DFT results

1. N on O's site in amorphous InGaZnO4 of low density (4.75 g/cm³), at an O site originally bonded to Ga at 1.82 Å, In at 2.07 Å, In at 2.17 Å: HISS (remark: a learned potential made the glass; not checked against measurements, and a related check on crystals missed; one site in one model) reaction energy of filling the O vacancy (negative if favourable) (from ½N2, charge 0 when empty and -1 when filled, Fermi level at the conduction band minimum) 0.51 eV, reaction energy of filling the O vacancy (negative if favourable) (from ½N2, charge +2 when empty and -1 when filled, Fermi level at the conduction band minimum) -2.26 eV